{"formula": "Sc₂InN", "sg": "P6₃/mmc", "case": "fixed Y₂InN cell", "xc": "AM05", "density of electronic states g(E) within roughly 0.2 eV on either side of the Fermi level [states/eV per atom]": 0.716}
{"formula": "Cs₂PdTe₂", "sg": "Immm", "xc": "PBEsol", "directional harmonic mean hole mass ⟨1/mh*⟩⁻¹ [m_0]": 0.629}